First-principles data

indium (In), (001) slab, around 9 angstroms thick, outermost indium swapped out for gold / PBE (remark: doubtful) / density of states within about 0.2 eV of the Fermi level: 0.330 states/eV per atom